{"compound": "Sr2Mg2SiGe", "space_group": "P4mm", "system": "neutral silicon vacancy defect, pure-element reservoirs, 24-atom supercell", "method": "GGA-PBEsol", "formation energy E_f [eV]": 2.17}
{"compound": "D022 TiAl3", "space_group": "I4/mmm", "system": "Mg substituting for Ti, 11.1% Mg", "method": "vdW-DF3-opt2", "electronic DOS in a window of about ±0.4 eV centered on the Fermi energy [states/eV per atom]": 0.440}
{"compound": "Rh2NiZn3", "space_group": "P4/mmm", "method": "r²SCAN", "lattice parameter a [Å]": 2.964, "c lattice constant [Å]": 8.734, "theoretical density [g/cm^3]": 9.967, "average nearest-neighbor distance ⟨d_NN⟩ [Å]": 2.537, "mean Ni–neighbor distance (8 nearest neighbors) [Å]": 2.500}
{"compound": "Sr3Al2O6", "space_group": "I4/mmm", "system": "phosphorus-for-oxygen substitution (next to 2 Al), 1 out of 24", "expt.": "undoped Sr3Al2O6 (Pa-3): band gap 6.3 eV", "method": "HSE06", "calculated widest band gap in the vicinity of the Fermi level [eV]": 1.973, "calculated occupied-unoccupied gap [eV]": 1.973, "net magnetic moment of the simulation cell (spin only) [μB]": 1, "largest atomic spin magnetic moment [μB]": 0.440}
{"compound": "SnGeO3", "space_group": "P21/c", "system": "2D sheet, 1 monolayer", "method": "r²SCAN", "VBM depth below vacuum [eV]": 6.13}
{"compound": "CdI3", "space_group": "C2", "system": "bromine-for-iodine substitution (site 2 of 4), 1 out of 36", "method": "GGA-PBEsol", "substitution energy E_sub [eV]": 0.07}
{"compound": "Mn3Ga2Al", "space_group": "Cmmm", "system": "(100) surface, slab thickness = 7.6 Å", "method": "HSE06", "remark": "doubtful: it includes the strain energy of another functional's geometry", "surface formation energy [J/m2]": 0.83}
{"compound": "Ba2MgAgAl4", "space_group": "C2/m", "method": "GGA-PBEsol", "transverse wave speed c_T in a polycrystalline solid [km s⁻¹]": 2.408, "Debye temperature from elastic constants [K]": 264.3}
{"compound": "ordered Ta0.5Nb0.5W7", "space_group": "Cmmm", "system": "neutral antisite tantalum on the tungsten sublattice (site 4 of 6), 32-site supercell", "method": "HSE06", "electronic DOS in a window of about ±0.4 eV centered on the Fermi energy [states/eV per atom]": 0.296}
{"compound": "K2TaSnO6", "space_group": "Fm-3m", "system": "neutral native oxygen interstitial, 30-site supercell", "method": "r²SCAN", "greatest distance moved by any host atom [Å]": 0.388}
{"compound": "HfN", "space_group": "P63/mmc", "system": "(10-10) surface, 8.1 Å film", "method": "r²SCAN", "surface formation energy [J/m2]": 2.23}
{"compound": "MgPd5Bi", "space_group": "P4/mmm", "system": "neutral Mg interstitial, 28-atom cell, from the pure elements", "method": "GGA-PBEsol", "formation energy E_f [eV]": -1.65}
{"compound": "BaRh3Ge2", "space_group": "Imma", "system": "arsenic-for-germanium substitution, 1 out of 12", "method": "optPBE-vdW", "remark": "doubtful: it includes the strain energy of another functional's geometry", "substitution energy E_sub [eV]": -0.07}
{"compound": "ordered InSe0.75S0.25", "system": "2D sheet", "method": "GGA-PBEsol", "remark": "doubtful", "CBM depth below vacuum [eV]": 4.32}
{"compound": "Y6Sb5Se", "space_group": "C2/m", "system": "As substituting for Sb (site 2 of 3), 1 in 15", "method": "r2SCAN+SOC", "electronic DOS in a window of about ±0.4 eV centered on the Fermi energy [states/eV per atom]": 0.214}
{"compound": "La8Ag2Al", "space_group": "C2/m", "method": "HSE06", "remark": "doubtful: it includes the strain energy of another functional's geometry", "E_f [eV per atom]": -0.18}
{"compound": "RuB2", "space_group": "Pmmn", "system": "niobium-for-ruthenium substitution, 1 out of 8", "method": "GGA-PBEsol", "substitution energy E_sub [eV]": -0.34}
{"compound": "KCdSbCl6", "space_group": "P312", "system": "neutral native potassium interstitial, 27-site supercell", "method": "MS2", "net magnetic moment of the simulation cell (spin only) [μB]": 1, "largest atomic spin magnetic moment [μB]": 0.355}
{"compound": "Hf4Ti3N7", "space_group": "R3m", "system": "carbon-for-nitrogen substitution (site 5 of 7), 14.3% C substitution", "method": "r²SCAN", "lattice parameter a [Å]": 3.149, "average distance from the impurity site to the 6 nearest atoms [Å]": 2.247, "relative change in mean atomic volume [%]": 1.254}
{"compound": "VTaO4", "space_group": "C2/m", "system": "neutral fluorine interstitial defect, 36-site supercell", "method": "r²SCAN", "net magnetic moment of the simulation cell (spin only) [μB]": 11, "largest atomic spin magnetic moment [μB]": 1.561}
{"compound": "In4GaAs3Sb2", "space_group": "R3m", "system": "(11-20) surface, slab thickness = 4.4 Å", "method": "HSE06", "CBM depth below vacuum [eV]": 3.44}
{"compound": "ZnTa2N4", "space_group": "Fd-3m", "system": "neutral Ta vacancy, 28-atom cell, from the pure elements", "method": "r2SCAN+D3(BJ)", "formation energy E_f [eV]": 11.87}
{"compound": "ScZrRuIr", "space_group": "F-43m", "system": "(110) surface, slab thickness = 4.5 Å", "method": "HSE06", "remark": "doubtful: it includes the strain energy of another functional's geometry", "surface formation energy [J/m2]": 2.12}
{"compound": "YPtSn", "space_group": "P31m", "method": "HSE06", "electronic DOS in a window of about ±0.4 eV centered on the Fermi energy [states/eV per atom]": 0.269}
{"compound": "MgV2ZrO6", "space_group": "R3", "system": "neutral F interstitial, 40-atom cell", "method": "r2SCAN+rVV10", "net magnetic moment of the simulation cell (spin only) [μB]": 15, "largest atomic spin magnetic moment [μB]": 1.584}
{"compound": "CsClF2", "space_group": "C2/m", "method": "r²SCAN", "E_f [eV per atom]": -1.83}
{"compound": "Y2ScCu3", "space_group": "P4/mmm", "method": "HSE06", "electronic DOS in a window of about ±0.2 eV centered on the Fermi energy [states/eV per atom]": 0.486}
{"compound": "NiAg5Cu6Sn4", "space_group": "Pm", "system": "neutral tin vacancy defect (next to 8 Ag and 4 Cu), pure-element reservoirs, 32-atom supercell", "method": "r²SCAN", "remark": "doubtful: it includes the strain energy of another functional's geometry", "formation energy E_f [eV]": 0.50}
{"compound": "Mg2Sn5", "space_group": "P4/mbm", "system": "Pb substituting for Sn (site 1 of 2), 5% Pb", "method": "r2SCAN-L", "remark": "doubtful", "electronic DOS in a window of about ±0.4 eV centered on the Fermi energy [states/eV per atom]": 0.474}
{"compound": "Ti2GaC", "space_group": "R-3m", "system": "neutral carbon vacancy defect, 28-site supercell", "method": "r²SCAN", "average outward displacement of the defect's nearest neighbors [Å]": 0.067, "greatest distance moved by any host atom [Å]": 0.067}
{"compound": "γ-Nb4N3", "space_group": "I4/mmm", "system": "Ce substituting for Nb (4-fold site), 12.5% Ce", "method": "MS-B86bl", "electronic DOS in a window of about ±0.4 eV centered on the Fermi energy [states/eV per atom]": 0.576}
{"compound": "ordered Cd0.2Zn0.8O", "space_group": "Imm2", "system": "nitrogen-for-oxygen substitution (next to 2 Cd and 2 Zn), 1 out of 15", "method": "GGA-PBEsol", "net magnetic moment of the simulation cell (spin only) [μB]": 1, "largest atomic spin magnetic moment [μB]": 0.448}